First-principles data

compound, symmetry, case, method, remark, result
MgGaTlSe2Te2, C2, -, HSE06 hybrid DFT, -, shortest center-to-vertex distance in the Ga coordination polyhedron 2.437 Å; distance from Ga to its farthest first-shell neighbor 2.633 Å
In₃GaSeS₃, Pm, -, HSE06 hybrid DFT, -, shortest center-to-vertex distance in the Ga coordination polyhedron 2.330 Å; distance from Ga to its farthest first-shell neighbor 2.675 Å
InGaAl2N4, C2/m, -, r2SCAN meta-GGA, -, shortest center-to-vertex distance in the Ga coordination polyhedron 2.150 Å; distance from Ga to its farthest first-shell neighbor 2.164 Å
LiGaSSe, I2₁2₁2₁, -2% (010) biaxial strain, HSE06 hybrid DFT, doubtful: two programs disagree under PBEsol, shortest center-to-vertex distance in the Ga coordination polyhedron 2.287 Å